Calculated properties

tetragonal Mg₂YPd₃ (space group P4/mmm, No. 123); r²SCAN; density of states within about 0.4 eV of the Fermi level 0.411 states/eV per atom
orthorhombic RuAl₆ (space group Cmcm, No. 63), Hg substitutional on Al (site 3 of 3), 1 in every 24 substituted; r2SCAN+rVV10; density of states within about 0.4 eV of the Fermi level 0.255 states/eV per atom
tetragonal ScPt₆Zn (space group P4/mmm, No. 123); vdW-DF-C09; density of states within about 0.4 eV of the Fermi level 0.698 states/eV per atom
tetragonal La₂Rh₂Au (space group P4/mbm, No. 127); PBEsol; density of states within about 0.4 eV of the Fermi level 0.614 states/eV per atom
trigonal Hf₂ZrRu₉C₃ (space group P-3m1, No. 164); MS1; density of states within about 0.4 eV of the Fermi level 0.298 states/eV per atom
La2Pt4AlGe3 (space group P-4m2); vdW-DF3-opt1; density of states within about 0.4 eV of the Fermi level 0.557 states/eV per atom
tetragonal MnPd₂Au (space group P4/mmm, No. 123), Mg substitutional on Mn, dopant: Mg, 12.5%; r²SCAN; density of states within about 0.4 eV of the Fermi level 0.418 states/eV per atom; spin polarisation near the Fermi level -7.11 %; net spin moment of the cell 31.66 μB; largest spin moment on one atom 4.324 μB
Ca2Ni4AlGa3 (space group C222); LDA; density of states within about 0.4 eV of the Fermi level 0.587 states/eV per atom
Ti3GaN2 (space group P63/mmc), neutral Ga vacancy, 48-atom cell; PBEsol; density of states within about 0.4 eV of the Fermi level 0.549 states/eV per atom
orthorhombic La₂Au₄Ga₃Al (space group C222, No. 21); HISS; density of states within about 0.4 eV of the Fermi level 0.382 states/eV per atom
cubic CaY₆Se₈ (space group Fm-3m, No. 225), S substitutional on Se (5-fold site), dopant: S, 6.25%; HSE06 (remark: doubtful); density of states within about 0.4 eV of the Fermi level 0.281 states/eV per atom
tetragonal BaMgCuAs₂ (space group I-4m2, No. 119), Li substitutional on Mg, 1 in every 5 substituted; r²SCAN; density of states within about 0.4 eV of the Fermi level 0.459 states/eV per atom
orthorhombic Ta₂WGe₆ (space group C222, No. 21); r²SCAN; density of states within about 0.4 eV of the Fermi level 0.295 states/eV per atom
A15 V₃Co; LDA; density of states within about 0.4 eV of the Fermi level 1.061 states/eV per atom
trigonal Hf₂ZrC₃ (space group P-3m1, No. 164); r²SCAN; density of states within about 0.4 eV of the Fermi level 0.131 states/eV per atom
trigonal Sn₃Si₁₁C₂ (space group P3m1, No. 156), P substitutional on Si (site 10 of 11), dopant: P, 9.09%; LDA; density of states within about 0.4 eV of the Fermi level 0.219 states/eV per atom
hexagonal TiMo₇N₈ (space group P-6m2, No. 187); r2SCAN+SOC; density of states within about 0.4 eV of the Fermi level 0.394 states/eV per atom
HfNbRh6 (space group P4/mmm); SOGGA; density of states within about 0.4 eV of the Fermi level 0.767 states/eV per atom
ScAl2Si (space group P4/mmm), In substituting for Al, 1 in 16; r²SCAN; density of states within about 0.4 eV of the Fermi level 0.372 states/eV per atom
hexagonal TiNiC (space group P-62m, No. 189), neutral vacant C site (next to 3 Ni and 6 Ti), periodic cell with 27 atoms; HLE17; density of states within about 0.4 eV of the Fermi level 0.613 states/eV per atom
Mo₂GaC MAX phase; r2SCAN+D3(BJ)-ATM; density of states within about 0.4 eV of the Fermi level 0.547 states/eV per atom
tetragonal LaSc₂Zn (space group P4/mmm, No. 123); r²SCAN; density of states within about 0.4 eV of the Fermi level 1.138 states/eV per atom
hexagonal ZrNi₂Sb (space group P6₃/mmc, No. 194), Al substitutional on Ni, 1 in every 16 substituted; HSE06; density of states within about 0.4 eV of the Fermi level 0.317 states/eV per atom
Zr5C4N (space group C2/m); SOGGA; density of states within about 0.4 eV of the Fermi level 0.182 states/eV per atom
tetragonal Ru₇CuAl₆ (space group P4/mmm, No. 123); r²SCAN; density of states within about 0.4 eV of the Fermi level 0.851 states/eV per atom
spinel GeCu₂O₄ (space group I4₁/amd, No. 141), Zn substitutional on Cu, 1 in every 8 substituted; PBEsol (remark: not the ground state; doubtful: it relaxed to a cell whose proportions differ from the given one's by over 8%); density of states within about 0.4 eV of the Fermi level 0.240 states/eV per atom; spin polarisation near the Fermi level -5.07 %; net spin moment of the cell 6.473 μB; largest spin moment on one atom 0.613 μB
orthorhombic MgY₂Rh₄P₃ (space group C222, No. 21), Sb substitutional on P (8-fold site), 1 in every 9 substituted; r2SCAN+SOC; density of states within about 0.4 eV of the Fermi level 0.431 states/eV per atom
A15 Mo₃Al (space group Pm-3n, No. 223); v2-sregTM; density of states within about 0.4 eV of the Fermi level 0.446 states/eV per atom
hexagonal La₆PtMg₂ (space group P-62m, No. 189); MS-B86bl; density of states within about 0.4 eV of the Fermi level 1.134 states/eV per atom
CuAl7 (space group P4/mmm), Ag substituting for Cu, 1 in 8; LDA; density of states within about 0.4 eV of the Fermi level 0.360 states/eV per atom
tetragonal TiAuIn₂ (space group P4/mmm, No. 123), Al substitutional on In, 1 in every 16 substituted; HSE06; density of states within about 0.4 eV of the Fermi level 0.448 states/eV per atom
PtTiNb2S8 (space group P3m1), Hf substituting for Nb (site 2 of 2), 1 in 8; r2SCAN+D3(BJ); density of states within about 0.4 eV of the Fermi level 0.339 states/eV per atom